DFT results

Within HSE06 ΔSCF on r2SCAN geometries, an In atom (with a share of the trapped electrons; neighbours O at 2.14, 2.14, 2.31 and 2.58 Å; H at 2.31 Å; nearest metal Zn at 2.60 Å; 2.27 Å from the defect) at an O vacancy holding one H (charge -1; as H on metal; the missing O was bonded to 1 In and 2 Ga; nearest metals Ga at 1.6 Å, In at 2.3 Å, Ga at 2.6 Å, Zn at 3.5 Å and Ga at 3.5 Å) in low-density amorphous InGaZnO4 (5.53 g/cm³) (remark: not checked against measurements; a learned potential made the glass; metals trap two of the electrons, and in HSE06 such forms are almost never as stable as charge +1; includes a lasting rearrangement of the glass; without the cell's charged background, about 0.2 eV higher per unit of positive charge) is found to have a ΔEB(In 3d) with respect to the pristine-film In average of -0.51 eV.